When the band of the Si-H stretch of SiH bonded to three Si (one mode per cell) at the reacting site before the step SiH2Cl2(g) → SiHCl2* + H* (at two bonded surface atoms (bare Ge and bare Ge)) on otherwise H-terminated Si(110) (1.3 nm² cell) is calculated with GGA-PBEsol, the harmonic wavenumber is 2075 cm-1. When the band of the rock of CH3 bonded to N (the 2nd highest in wavenumber of 3 such; 3 modes per cell) at the reacting site before the step O-H* + O-Hf(C5H5)(NMe2)2* → (O)2Hf(C5H5)(NMe2)* + HNMe2 (earlier: HfCp(NMe2)3 binds at O-H and loses NMe2 as HNMe2) on OH-terminated amorphous SiO2 (4.1 OH nm⁻²) (1.5 nm² cell) is calculated with rev-vdW-DF2 (remark: such values missed their lab check in r2SCAN+rVV10; one small patch, and a learned potential made the glass), the harmonic wavenumber (intensity-weighted mean) is 1132 cm-1. When a gain peak (mostly the scissor of NH2 bonded to two Si) in the infrared difference spectrum (after less before, reacting groups only, field normal to the surface, 20 cm-1 line width) of the step N-H* + MoF6 → N-MoF5* + HF on β-Si3N4(0001) (NH2: 6.0 nm⁻², NH: 6.0 nm⁻²) (1.5 nm² cell) is calculated with r2SCAN+rVV10 (remark: such values missed their lab check in r2SCAN+rVV10; the product may have lower forms), the harmonic wavenumber is 1583 cm-1. We ran r²SCAN on a C-on-O substitution in baddeleyite-type HfO2 (charge +4, at a 3-fold site of O, C1 symmetry, local vibrational mode: the highest of 3, mainly a stretch of O-C) (remark: its lab check passed, but had no case like this) and found that its harmonic wavenumber is 1311 cm-1, its harmonic wavenumber (¹³C in place of ¹²C at the defect's C) is 1280 cm-1 and its harmonic wavenumber (¹⁸O in place of ¹⁶O at an O 1.30 Å from the defect's C) is 1287 cm-1.